{"formula": "YMgCo2Ni2", "sg": "Imm2", "case": "(011) surface", "xc": "RPBE", "RPBE adsorption energy of N [eV]": -1.11}
{"formula": "ZnIn4P4S", "sg": "#160", "xc": "DD-r²SCANH with spin-orbit coupling", "difference between the lowest direct and fundamental band gaps (E_dir − Eg) in DD-r2SCANH [eV]": 0.00}
{"formula": "CuGaSnSe4", "sg": "I-4", "case": "neutral Se vacancy, Se-rich", "xc": "DFT (r2SCAN)", "E_f [eV]": 1.88}
{"formula": "PrMg8Zn4", "sg": "#139", "xc": "DFT (r2SCAN)", "bulk modulus B0 [GPa]": 52}
{"formula": "BaTa2O6", "sg": "P-31m", "xc": "r²SCAN0", "calculated energy gap [eV]": 7.13, "lab value": "BaTa2O6 (orthorhombic): band gap = 4.1 eV"}
{"formula": "K2U3Te4O18", "sg": "#2", "xc": "r²SCAN+rVV10", "bulk modulus B0 [GPa]": 49}
{"formula": "Ta6Nb5Rh", "sg": "Immm", "case": "slab: large", "xc": "RPBE", "RPBE adsorption energy of F [eV]": -1.675}
{"formula": "Mn2TiSe4", "sg": "#8", "xc": "DFT (r2SCAN)", "formation energy [eV/atom]": -1.05}
{"formula": "Y10Tl4C3", "sg": "#139", "xc": "DFT (r2SCAN)", "remark": "the magnetic order is undecided", "magnetic moment per atom [μB/atom]": 0.08}
{"formula": "RbAgS3(0 1 0) surface", "sg": "#15", "xc": "DFT (r2SCAN)", "ionization energy [eV]": 3.93}
{"formula": "La5Ge3", "sg": "#193", "xc": "DFT-PBEsol", "magnetic moment per atom [μB/atom]": 0.00}
{"formula": "Mo4O11", "sg": "P21/c", "case": "(100) surface", "xc": "DFT (r2SCAN)", "E_surf [J m-2]": 0.66}